Calculated properties

Calculations on a pair of identically oriented InSe monolayers undergoing interlayer slip from AbbA BccB to AbbA CaaC stacking (biaxial strain ε = +1%, site order: bottom to top, uppercase = anion) with LDA (remark: not checked against measurements) yield an in-plane lattice parameter a constrained to the monolayer value with the stated strain applied of 3.991 angstrom, a change in the electrostatic potential jump, upper minus lower vacuum of 15.6 mV, a switchable 2D sheet polarization (half the size of the change in dipole per area normal to the plane) of 0.069 pC/m, an energy barrier for interlayer sliding of 23.04 meV per unit cell, an activation energy per unit area for layer sliding of 1.670 meV/Å² and a peak shear stress between the layers of 370 MPa.
Calculations on antiparallel bilayer PtS2 sliding from AbC AcB to AbC BaC stacking (stacking order: bottom → top, anions: uppercase) with rev-vdW-DF2 (remark: not checked against measurements) yield a fixed lattice constant (a = a_monolayer) of 3.547 angstrom, a change in the electrostatic potential jump, upper minus lower vacuum of -210.6 mV, a switchable 2D sheet polarization (half the size of the change in dipole per area normal to the plane) of 0.933 pC/m, a second-order 2D elastic constant C11 of a single sheet of 86.3 N/m and a second-order 2D elastic constant C12 of a single sheet of 23.8 N/m.
With rev-vdW-DF2, we obtain for a 4-layer stack of MoSe2 in AbA CaC AcA CbC stacking (sites lettered from the bottom, anions in capitals) (remark: not checked against measurements) a fixed lattice constant (a = a_monolayer) of 3.294 angstrom, an Eb per interface of 22.72 meV/Å², an electrostatic potential offset between vacuum plateaus (top minus bottom) of 0.0 mV and an out-of-plane polarization P_2D (positive upward) of 0.000 pC/m.
Calculations on a parallel-stacked heterobilayer of CdBr2 on InSe sliding from the AbbA BcA to the AbbA CaB configuration (site letters run upward, cations lowercase and anions uppercase, layers constrained to equal in-plane lattice constants) with LDA (remark: not checked against measurements) yield a lattice parameter of 3.930 angstrom, a change in the electrostatic potential jump, upper minus lower vacuum of 23.7 mV, a switchable 2D sheet polarization (half the size of the change in dipole per area normal to the plane) of 0.105 pC/m, a sliding barrier (out of AbbA BcA stacking) of 15.99 meV per unit cell, a sliding barrier per area (out of AbbA BcA stacking) of 1.196 meV/Å² and a sliding barrier (out of AbbA CaB stacking) of 15.36 meV per unit cell.
Calculations on a 3-layer stack of H-MoTe2 in AbA CaC AcA stacking (sites lettered from the bottom, anions in capitals) with optB86b-vdW (remark: not checked against measurements) yield a fixed lattice constant (a = a_monolayer) of 3.518 angstrom, an Eb per interface of 25.45 meV/Å², an electrostatic potential offset between vacuum plateaus (top minus bottom) of 56.3 mV and an out-of-plane polarization P_2D (positive upward) of 0.498 pC/m.
With rev-vdW-DF2, we obtain for a 4-layer stack of MoS2 in AbA CaC AbA BcB stacking (sites lettered from the bottom, anions in capitals) (remark: not checked against measurements) a fixed lattice constant (a = a_monolayer) of 3.163 angstrom, an Eb per interface of 22.65 meV/Å², an electrostatic potential offset between vacuum plateaus (top minus bottom) of -63.1 mV and an out-of-plane polarization P_2D (positive upward) of -0.559 pC/m.
With rev-vdW-DF2, we obtain for a bilayer of H-WSTe (S-W-Te from the bottom) on MoSe2 sliding from AbA BaB to AbA CbC stacking (site letters run upward, cations lowercase and anions uppercase, layers constrained to equal in-plane lattice constants) (remark: not checked against measurements) a lattice parameter of 3.320 angstrom, a change in the electrostatic potential jump, upper minus lower vacuum of -35.1 mV and a switchable 2D sheet polarization (half the size of the change in dipole per area normal to the plane) of 0.155 pC/m.
With r²SCAN+rVV10, we obtain for 1L-Ga2S3 (α-In2Se3 type) (ε_biaxial = +1%, optimised from a polar initial guess, 4-coordinated metal side down and 6-coordinated side up) (remark: not checked against measurements) a lattice parameter of 3.629 angstrom, a vertical centre-to-centre distance between the highest and lowest atoms of 5.87 angstrom, a height of the middle anion above the metals' mean of 0.327 Å, an out-of-plane polarization P_2D (positive upward) of -13.87 pC/m, a change in electrostatic potential from the vacuum below to the vacuum above of -1.567 V and a mean in-plane 2D stress (positive if tensile) of 1.55 N/m.
With optB86b-vdW, we obtain for a parallel bilayer of WSi2N4 sliding from AbBcBbA BcCaCcB to AbBcBbA CaAbAaC stacking (stacking order: bottom → top, anions: uppercase) (remark: not checked against measurements) a fixed lattice constant (a = a_monolayer) of 2.908 angstrom, a change in the electrostatic potential jump, upper minus lower vacuum of -282.0 mV, a switchable 2D sheet polarization (half the size of the change in dipole per area normal to the plane) of 1.249 pC/m, a second-order 2D elastic constant C11 of a single sheet of 559.0 N/m and a second-order 2D elastic constant C12 of a single sheet of 156.9 N/m.
Calculations on AbA/BaB/AcA/CbC/BcB-stacked 5-layer WSe2 (stacking order: bottom → top, anions: uppercase) with LDA (remark: not checked against measurements) yield a fixed lattice constant (a = a_monolayer) of 3.252 angstrom, an electrostatic potential offset between vacuum plateaus (top minus bottom) of -130.7 mV and an out-of-plane polarization P_2D (positive upward) of -1.157 pC/m.
With LDA, we obtain for a two-quintuple-layer α-In2Se3 slab (tetrahedral sides adjoining the van der Waals gap) during interlayer slip from AcBbA-BcCaB to AcBbA-CaAbC (out-of-plane pressure of 4 GPa, stacking labeled bottom to top, anions in uppercase) (remark: not checked against measurements; a layer's own planes slip at some shifts, so it may keep its form only by symmetry) a fixed lattice constant (a = a_monolayer) of 3.982 angstrom, a change in the electrostatic potential jump, upper minus lower vacuum of 45.7 mV and a switchable 2D sheet polarization (half the size of the change in dipole per area normal to the plane) of 0.202 pC/m.
Calculations on 1L-WS2 on 2L-MoS2 (AbA CaC AbA stacking) (site letters run upward, cations lowercase and anions uppercase, layers constrained to equal in-plane lattice constants) with rev-vdW-DF2 (remark: not checked against measurements) yield a lattice parameter of 3.166 angstrom, an Eb per interface of 22.56 meV/Å², an electrostatic potential offset between vacuum plateaus (top minus bottom) of 37.8 mV and an out-of-plane polarization P_2D (positive upward) of 0.335 pC/m.